Simulation summary

Ca3AuN [Pm-3m] | DFT (r2SCAN) | density: 4.96 g/cm³ | energy above competing phases: 34 meV/atom | cohesive energy: 3.74 eV/atom | states at Fermi level: 0.49 per eV per atom
ordered Mg0.5Hg0.5SnP2 [I-4, No. 82] | r2SCAN+rVV10 | density: 4.88 g/cm³ | energy above competing phases: 43 meV/atom | cohesive energy: 3.16 eV/atom